1. tetragonal Zn2MgY2 [P4/mbm, no. 127]: r2SCAN ρλ along the worst axis 33.0 ×10⁻¹⁶ Ω m²